Calculated properties

## F at the Σ7 (0001) twist GB in hcp Ru, substituting on the most compressed Ru site, one solute atom per 1.33 nm²
r²SCAN results
remark: this method missed its lab check
segregation energy from a substitutional site in bulk Ru (negative if bound): -0.31 eV